La4Mn [P-3m1] / DFT (PBE) / D$_{calc}$ 6.15 g/cm³ / energy relative to competing phases 243 meV per atom / atomisation energy per atom 3.93 eV per atom / DOS at E$_{F}$ 1.58 per eV per atom